clean (100)-oriented TiN surface, reaction [CHO2]* + Mo(CO)6 → [CHO2]Mo(CO)5* + CO at a full inhibitor layer of HCOOH (bound by HCOOH → CHO2* + ½ H2; 5.6 per nm²), 1.78 nm² supercell, gas pressure 10 Pa | transition-state theory on r2SCAN+rVV10 (remark: not checked against measurements; from a constrained structure, not a true saddle; with estimated vibrations) | log10 of the reverse rate constant in s⁻¹ at 250 °C 6.3 | log10 of the reactive uptake coefficient at 250 °C -20.1